Calculated properties

With r2SCAN+U, we obtain for Sr3Mn2UO9 (P-3m1) a Mn magnetic moment of 3.47 μB and a U magnetic moment of 0.17 μB.
Calculations on CaMg3Rh4 (No. 123) with DFT-r2SCAN yield an elastic stiffness constant C11 of 185 GPa, an elastic stiffness constant C12 of 60.4 GPa, an elastic stiffness constant C13 of 79.7 GPa, an elastic stiffness constant C33 of 167 GPa, an elastic stiffness constant C44 of 60.9 GPa and an elastic stiffness constant C66 of 42.9 GPa.